DFT results

MgCuP [P63mc], (11-20) surface, 9.9 Å film / r2SCAN+rVV10 (remark: doubtful: the cells may differ in a second way, such as a distortion that only some of them made, so their differences needn't come from the stated change) / ionization potential 4.05 eV
RhCo [P2/m], (001) surface, 12.6 Å film / DFT (r2SCAN) / density of states within about 0.2 eV of the Fermi level 1.022 states/eV per atom / spin polarisation near the Fermi level -45.52 % / largest spin moment on one atom 2.135 μB